Simulation summary

[r2SCAN meta-GGA] SrRuB [P4/nmm]: product λ⟨ω²⟩ of EPC constant and mean square phonon frequency in r2SCAN, with any SOC correction = 295 meV², Allen-Dynes logarithmic average frequency ω_ln (r2SCAN, any SOC correction included) = 17.8 meV
[r2SCAN meta-GGA] Fe3Ni12Zn [Im-3m]: formation energy = -0.13 eV/atom
[r2SCAN meta-GGA] CoGa4Al [I4/mcm]: total magnetic moment per atom = 0.00 μB per atom
[r2SCAN meta-GGA] Sm2O2(CN2) [P-3m1]: largest principal value of the r2SCAN BTE lattice thermal conductivity tensor at room temperature = 10.77 W/m-K